DFT results

We ran MACE-MPA-0 (machine-learned potential) on Zn4MnS5 (space group P3m1) (applied [0001]–[1-100] shear of +4.5%) and found that its strain energy Es is 2.605 meV per atom and its shear stress component is 0.911 GPa. When Al2PAs (space group R3m) (+2.4% equibiaxial strain in (0001), other strain components zero) is calculated with DFT-PBEsol, the strain energy Es is 14.42 meV per atom and the average in-plane stress (tensile positive) is 4.233 GPa. When SnMnN2 (space group C2/m) (+0.8% (010) biaxial strain) is calculated with MACE-MPA-0 (machine-learned potential), the strain energy Es is 0.812 meV per atom and the average in-plane stress (tensile positive) is 1.339 GPa. We ran GFN1-xTB (tight binding) on Ga5Al2P2As5 (space group R3m) (+3% uniaxial strain along [1-100]) and found that its strain energy Es is 5.381 meV per atom and its uniaxial stress σ (positive in tension) is 2.514 GPa.